Q: What does PBEsol give for boundary diffusion of interstitial N along the [001]-axis Σ5 (310) symmetric tilt grain boundary in CsCl-type NiAl (remark: not checked against measurements)?
A: The segregation energy relative to the same defect in bulk NiAl (negative = favourable) is -1.27 eV.